First-principles data

crystal	space group	functional	bulk modulus [GPa]
TiNi15Al4	P4/mmm	DFT-r2SCAN	205